DFT results

The (101) surface of Fe3Pt2 [I4/mmm] was studied in DFT-r2SCAN, where its work function equals 4.29 eV.